* CuAl2BiSe2 (space group I-4m2): PBEsol formation energy per atom -0.28 eV atom⁻¹